Simulation summary

Formula & Symmetry & Case & Functional & Remark & Result \\
\hline
tetragonal Ir4Ni(100) slab & I4/m & 6.0 Å thick layer & PBEsol & - & work function Φ 5.01 eV \\
tetragonal Ca2P3Pt7Sc & I-4m2 & - & HSE06 & - & density of states within about 0.4 eV of the Fermi energy 0.250 states/eV per atom \\
tetragonal BrCl3Cs4(100) slab & I4/mmm & 3.5 Å thick layer & PBEsol+D3 & - & theoretical lowest direct band-gap energy E_dir 4.235 eV \\
trigonal Mo3S2Te6Ti & P3m1 & - & OFR2 & - & density of states within about 0.4 eV of the Fermi energy 0.288 states/eV per atom \\
wolframite-type nickel molybdate & - & Mo-site Lu, 1-in-8 replacement & r²SCAN+rVV10 & not the ground state & total spin magnetic moment of the cell 13 μ_B; largest single-site spin moment (m_max) 1.604 μ_B \\
triclinic BrCl3CuFe & P1 & Fe-site Mn, 1-in-4 replacement & HSE06 & - & theoretical largest spacing between adjacent energy levels near the Fermi level 1.425 eV; total spin magnetic moment of the cell 1 μ_B; largest single-site spin moment (m_max) 4.085 μ_B \\
trigonal AlBaO8P2 & P-3m1 & - & PBEsol & - & E_form -2.60 eV per atom \\
monoclinic CdCl6IrRb & C2 & - & r2SCAN & - & theoretical electronic band gap 2.59 eV \\
Pt3Au2 & - & (0001) film, about 12 Å thick ({111} on the underlying cubic axes), with Ni for the outermost Pt & LDA & - & density of states within about 0.2 eV of the Fermi energy 1.732 states/eV per atom; electron spin polarization in an energy window around EF -75.30 %; largest single-site spin moment (m_max) 0.638 μ_B \\
tetragonal GaNTi3 & P4/mbm & - & r2SCAN & - & mean atomic volume 13.7 Å^3/atom \\
rhombohedral RuZn3Zr2 & R-3m & neutral Zn vacancy defect, cell size N_atoms = 24 & PBEsol & - & density of states within about 0.4 eV of the Fermi energy 0.900 states/eV per atom \\
tetragonal GaHf4Zn & P4/mcc & Ga-site Cd, 1-in-4 replacement & PET-MAD-S 1.6 (machine-learned potential) & - & substitutional energy 1.89 eV \\
trigonal Al9Ga13In2N15P9 & P31m & two solute atoms near each other & HSE06 & - & density of states within about 0.4 eV of the Fermi energy 0.047 states/eV per atom \\
La2NiCuGe4 & C2 & Pb substituting for Ge (site 2 of 4), 1 in 16 & GAM & - & density of states within about 0.4 eV of the Fermi energy 0.426 states/eV per atom \\
orthorhombic Ag2AuCu5 & Cmmm & - & PBEsol & - & density of states within about 0.4 eV of the Fermi energy 0.280 states/eV per atom; mixing energy relative to Au3Cu5 and Ag3Cu5 in the Cmmm structure -0.407 meV per atom \\
tetragonal HfIn3Pd4(100) slab & I4/mmm & 11.6 Å thick layer & PBEsol & - & E_surf 1.19 J m-2 \\